{"formula": "RhCl(PF₃)₂* on NH-precovered Rh(211), 7.9 NH nm⁻²", "case": "1.78 nm² cell", "xc": "optB88-vdW//rev-vdW-DF2", "remark": "the same calculation in rev-vdW-DF2 missed its lab check on clean surfaces; an adsorbed state may be short-lived; it may split as it lands", "E_ads (negative if bound) [eV]": -2.67}